Simulation summary

HgZn2S3 (R3m)
functional: r2SCAN
mass per unit volume: 5.484 g/cm^3
average nearest-neighbor distance: 2.365 Å
lattice constant a: 3.908 Å
lattice constant c: 29.36 Å
mean distance between the mercury site and the 4 closest atoms: 2.526 Å

BaAgPSe3 (P21/m)
functional: r2SCAN
mass per unit volume: 5.605 g/cm^3
average nearest-neighbor distance: 2.638 Å
lattice constant a: 7.869 Å
b-axis length: 4.139 Å
lattice constant c: 9.947 Å
interaxial angle β in the conventional cell: 110.2 °

Hg3S2Se (P-4m2)
functional: r2SCAN
mass per unit volume: 7.585 g/cm^3
average nearest-neighbor distance: 2.596 Å
lattice constant a: 4.256 Å
lattice constant c: 18.00 Å
mean distance between the mercury site and the 4 closest atoms: 2.604 Å

La2AgCd3 (P-6m2), pressure: 1.5 GPa
functional: r2SCAN
mass per unit volume: 7.944 g/cm^3
average nearest-neighbor distance: 3.019 Å
avg. 1NN shell distance (Cd site): 3.193 Å